Computed values

According to PBEsol, a bismuth atom occupying an indium lattice site (site 2 of 2) in indium antimonide-IV [Cmcm] (on 1 of 12 sublattice sites) (remark: doubtful: the cells may differ in a second way, such as a distortion that only some of them made, so their differences needn't come from the stated change) has a mean distance from the doped site to its 8 nearest neighbours of 3.342 Å. At the r²SCAN level, BaBi3 [C2/m] shows a formation energy of -0.58 eV per atom.